Relaxed structures from a DFT study of Ca on Al's site next to N on O's site in Al2O3 (R-3c)

They can include metastable forms, forms that only their symmetry keeps from distorting, and reference structures, such as a clean host or a free molecule. Many lattices were held, and may come from another functional. Learned potentials proposed many of the starting structures, and made any amorphous part.

A supercell with the defect (31 Al, 1 Ca, 1 N and 47 O atoms), relaxed in r2SCAN:
80
Lattice="4.7596 8.2438 0 9.5191 0 0 4.7596 -2.7479 -8.6642" pbc="T T T"
Al 9.497 -0.015 -8.416
Al 14.289 0.009 -8.396
Al 16.619 4.139 -8.422
Al 11.921 4.101 -8.231
O 10.459 -1.368 -7.574
O 12.63 -0.117 -7.572
O 10.244 1.497 -7.584
O 14.989 1.504 -7.566
O 12.809 2.711 -7.56
O 8.022 2.756 -7.555
O 14.988 4.007 -7.575
O 17.378 5.602 -7.572
O 5.6 -1.365 -7.506
O 7.905 -0.082 -7.533
O 10.217 3.976 -7.48
O 12.646 5.529 -7.479
Al 11.888 1.345 -6.733
Al 7.133 1.352 -6.748
Al 9.5 5.5 -6.717
Al 14.288 5.499 -6.732
Al 7.137 -1.374 -6.35
Al 11.9 -1.383 -6.268
Al 14.286 2.734 -6.253
Al 9.52 2.746 -6.213
O 3.998 -1.484 -5.365
O 8.783 -1.513 -5.435
O 6.429 0.109 -5.426
O 11.177 0.111 -5.416
O 8.63 1.374 -5.372
O 13.357 1.367 -5.409
O 6.422 2.626 -5.42
O 11.174 2.62 -5.384
O 8.776 4.236 -5.401
O 13.561 4.192 -5.372
O 10.97 5.503 -5.407
O 15.738 5.473 -5.435
Al 9.525 -0.051 -4.607
Al 4.792 0.013 -4.59
Al 7.134 4.108 -4.618
Al 11.888 4.131 -4.565
Al 7.164 1.354 -4.117
Al 11.908 1.393 -4.101
Al 9.537 5.495 -4.113
Al 14.26 5.467 -4.121
O 15.009 6.94 -3.361
O 8.062 -0.035 -3.262
O 5.532 1.265 -3.292
O 7.896 2.841 -3.268
O 10.43 4.129 -3.288
O 7.867 5.361 -3.257
O 10.244 6.989 -3.259
O 3.318 0.054 -3.226
O 12.626 2.848 -3.203
O 5.706 4.13 -3.235
O 12.621 5.374 -3.249
O 10.31 1.215 -3.147
Al 7.211 6.876 -2.575
Al 4.799 2.739 -2.4
Al 9.533 2.759 -2.395
Al 11.872 6.844 -2.407
Al 9.418 -0.1 -1.971
Al 7.183 4.062 -2.021
Al 4.83 -0.007 -1.926
Al 11.894 4.155 -1.923
O 6.448 -0.099 -1.088
O 4.295 1.507 -1.126
O 8.822 1.455 -1.081
O 6.287 2.83 -1.073
O 10.828 2.975 -1.102
O 4.026 4.016 -1.071
O 8.698 4.058 -1.074
O 11.139 5.63 -1.094
O 6.233 5.876 -1.055
O 13.269 6.821 -1.079
O 8.633 6.868 -1.102
N 6.234 7.471 -1.099
Ca 2.294 1.201 -0.597
Al 9.508 5.496 -0.259
Al 7.152 1.398 -0.239
Al 4.643 5.495 -0.157

A supercell with the defect (31 Al, 1 Ca, 1 N and 47 O atoms), relaxed in HSE06:
80
Lattice="4.7596 8.2438 0 9.5191 0 0 4.7596 -2.7479 -8.6642" pbc="T T T"
Al 9.496 -0.015 -8.415
Al 14.289 0.009 -8.395
Al 16.617 4.139 -8.421
Al 11.92 4.102 -8.224
O 10.459 -1.368 -7.575
O 12.63 -0.118 -7.573
O 10.243 1.498 -7.586
O 14.989 1.504 -7.566
O 12.807 2.711 -7.562
O 8.022 2.756 -7.554
O 14.987 4.007 -7.575
O 17.377 5.603 -7.571
O 5.6 -1.365 -7.505
O 7.905 -0.082 -7.531
O 10.216 3.978 -7.477
O 12.647 5.53 -7.477
Al 11.887 1.345 -6.735
Al 7.134 1.352 -6.75
Al 9.499 5.501 -6.717
Al 14.289 5.499 -6.732
Al 7.137 -1.373 -6.348
Al 11.899 -1.382 -6.268
Al 14.286 2.733 -6.253
Al 9.52 2.747 -6.211
O 3.997 -1.484 -5.364
O 8.784 -1.513 -5.434
O 6.429 0.11 -5.426
O 11.177 0.112 -5.417
O 8.631 1.374 -5.372
O 13.357 1.368 -5.41
O 6.423 2.625 -5.42
O 11.175 2.621 -5.384
O 8.776 4.237 -5.4
O 13.561 4.192 -5.372
O 10.97 5.504 -5.406
O 15.738 5.474 -5.435
Al 9.526 -0.052 -4.608
Al 4.792 0.014 -4.591
Al 7.134 4.108 -4.621
Al 11.889 4.132 -4.565
Al 7.165 1.353 -4.115
Al 11.908 1.395 -4.102
Al 9.537 5.495 -4.112
Al 14.26 5.467 -4.119
O 15.009 6.94 -3.363
O 8.063 -0.036 -3.261
O 5.533 1.264 -3.292
O 7.899 2.839 -3.269
O 10.43 4.129 -3.288
O 7.866 5.36 -3.255
O 10.244 6.99 -3.258
O 3.319 0.056 -3.227
O 12.626 2.85 -3.205
O 5.708 4.128 -3.234
O 12.621 5.374 -3.248
O 10.312 1.213 -3.147
Al 7.212 6.88 -2.582
Al 4.799 2.737 -2.401
Al 9.537 2.756 -2.396
Al 11.872 6.843 -2.407
Al 9.42 -0.104 -1.969
Al 7.187 4.054 -2.024
Al 4.832 -0.007 -1.924
Al 11.894 4.155 -1.922
O 6.448 -0.099 -1.087
O 4.292 1.508 -1.128
O 8.823 1.453 -1.081
O 6.288 2.829 -1.075
O 10.83 2.971 -1.104
O 4.026 4.016 -1.071
O 8.698 4.057 -1.074
O 11.139 5.629 -1.094
O 6.221 5.899 -1.055
O 13.265 6.821 -1.078
O 8.634 6.869 -1.101
N 6.234 7.451 -1.1
Ca 2.292 1.194 -0.594
Al 9.506 5.496 -0.263
Al 7.153 1.398 -0.241
Al 4.64 5.494 -0.157

A supercell with the defect (31 Al, 1 Ca, 1 N and 47 O atoms), relaxed in PBEsol:
80
Lattice="4.7596 8.2438 0 9.5191 0 0 4.7596 -2.7479 -8.6642" pbc="T T T"
Al 9.493 -0.016 -8.414
Al 14.291 0.007 -8.394
Al 16.619 4.138 -8.42
Al 11.929 4.102 -8.229
O 10.461 -1.368 -7.574
O 12.631 -0.119 -7.571
O 10.242 1.497 -7.585
O 14.99 1.504 -7.565
O 12.813 2.706 -7.563
O 8.023 2.757 -7.552
O 14.987 4.006 -7.576
O 17.378 5.603 -7.573
O 5.605 -1.368 -7.511
O 7.899 -0.086 -7.539
O 10.22 3.973 -7.484
O 12.648 5.538 -7.483
Al 11.887 1.344 -6.735
Al 7.134 1.35 -6.75
Al 9.502 5.498 -6.721
Al 14.29 5.5 -6.734
Al 7.137 -1.374 -6.35
Al 11.901 -1.383 -6.265
Al 14.287 2.733 -6.251
Al 9.519 2.745 -6.212
O 3.999 -1.486 -5.364
O 8.783 -1.513 -5.434
O 6.43 0.109 -5.426
O 11.178 0.112 -5.414
O 8.628 1.374 -5.374
O 13.355 1.368 -5.409
O 6.423 2.623 -5.418
O 11.175 2.62 -5.386
O 8.779 4.238 -5.402
O 13.562 4.193 -5.375
O 10.971 5.504 -5.409
O 15.738 5.474 -5.434
Al 4.791 0.013 -4.591
Al 9.525 -0.048 -4.607
Al 7.135 4.107 -4.617
Al 11.89 4.131 -4.568
Al 7.163 1.355 -4.112
Al 11.908 1.396 -4.1
Al 9.538 5.495 -4.111
Al 14.26 5.469 -4.119
O 15.01 6.943 -3.358
O 8.062 -0.035 -3.263
O 5.53 1.265 -3.287
O 7.894 2.844 -3.268
O 10.432 4.127 -3.285
O 7.869 5.359 -3.257
O 12.621 5.375 -3.25
O 10.241 6.99 -3.258
O 3.323 0.06 -3.226
O 12.625 2.852 -3.206
O 5.705 4.133 -3.234
O 10.309 1.213 -3.148
Al 7.213 6.881 -2.584
Al 4.797 2.739 -2.4
Al 9.532 2.759 -2.395
Al 11.872 6.845 -2.409
Al 9.422 -0.098 -1.967
Al 7.178 4.072 -2.013
Al 4.827 -0.008 -1.922
Al 11.896 4.153 -1.921
O 6.449 -0.099 -1.088
O 4.284 1.506 -1.12
O 8.823 1.456 -1.081
O 6.282 2.833 -1.069
O 10.834 2.968 -1.097
O 4.029 4.015 -1.073
O 8.7 4.052 -1.071
O 11.141 5.629 -1.094
O 6.23 5.883 -1.062
O 13.268 6.82 -1.079
O 8.628 6.865 -1.1
N 6.234 7.461 -1.098
Ca 2.287 1.189 -0.597
Al 9.51 5.492 -0.26
Al 7.151 1.399 -0.241
Al 4.644 5.494 -0.158

A supercell with the defect (31 Al, 1 Ca, 1 N and 47 O atoms), relaxed in RPBE:
80
Lattice="4.7596 8.2438 0 9.5191 0 0 4.7596 -2.7479 -8.6642" pbc="T T T"
Al 9.493 -0.016 -8.412
Al 14.292 0.008 -8.392
Al 16.62 4.139 -8.42
Al 11.93 4.101 -8.234
O 10.458 -1.367 -7.573
O 12.635 -0.116 -7.57
O 10.244 1.492 -7.582
O 14.992 1.502 -7.563
O 12.808 2.706 -7.562
O 8.019 2.757 -7.551
O 14.989 4.009 -7.576
O 17.381 5.599 -7.573
O 5.603 -1.37 -7.516
O 7.9 -0.082 -7.541
O 10.223 3.976 -7.485
O 12.65 5.537 -7.491
Al 7.134 1.35 -6.749
Al 11.887 1.344 -6.734
Al 9.503 5.498 -6.722
Al 14.289 5.5 -6.736
Al 7.137 -1.374 -6.356
Al 11.901 -1.384 -6.265
Al 14.287 2.734 -6.25
Al 9.52 2.746 -6.211
O 3.997 -1.48 -5.364
O 8.78 -1.51 -5.437
O 6.428 0.105 -5.426
O 11.177 0.109 -5.413
O 8.633 1.374 -5.372
O 13.359 1.368 -5.407
O 6.421 2.627 -5.417
O 11.173 2.623 -5.384
O 8.777 4.235 -5.402
O 13.558 4.189 -5.375
O 10.976 5.505 -5.41
O 15.742 5.473 -5.434
Al 9.524 -0.05 -4.609
Al 4.793 0.014 -4.591
Al 7.135 4.106 -4.615
Al 11.889 4.132 -4.568
Al 7.164 1.357 -4.111
Al 11.907 1.397 -4.1
Al 9.538 5.496 -4.113
Al 14.259 5.468 -4.121
O 15.011 6.94 -3.362
O 8.059 -0.034 -3.264
O 5.533 1.269 -3.287
O 7.895 2.842 -3.265
O 10.428 4.129 -3.286
O 7.872 5.364 -3.257
O 12.623 5.379 -3.251
O 10.243 6.988 -3.258
O 3.317 0.063 -3.22
O 12.627 2.848 -3.202
O 5.7 4.133 -3.234
O 10.314 1.217 -3.141
Al 7.211 6.881 -2.586
Al 4.799 2.739 -2.398
Al 9.53 2.762 -2.392
Al 11.872 6.845 -2.41
Al 9.42 -0.101 -1.968
Al 7.174 4.081 -2.008
Al 4.829 -0.009 -1.921
Al 11.897 4.156 -1.921
O 6.45 -0.095 -1.088
O 4.289 1.503 -1.117
O 8.824 1.45 -1.079
O 6.287 2.836 -1.067
O 10.836 2.975 -1.094
O 4.026 4.018 -1.072
O 8.697 4.057 -1.07
O 11.138 5.628 -1.094
O 6.236 5.851 -1.065
O 13.272 6.818 -1.079
O 8.631 6.867 -1.098
N 6.232 7.456 -1.101
Ca 2.286 1.189 -0.619
Al 9.51 5.493 -0.259
Al 7.153 1.401 -0.242
Al 4.645 5.492 -0.157
